We ran DFT-r2SCAN on cubic Fe1 Mo1 Ta2 (Fm3̄m) and found that its DOS within ~0.2 eV of E_F is 0.326 states/eV per atom, its average v_F is 3.934 10⁵ m/s, its Hill-averaged shear modulus G_H is 117.1 GPa, its VRH Young's modulus is 302.4 GPa, its elastic modulus C11 is 460.4 GPa and its elastic modulus C12 is 132.4 GPa.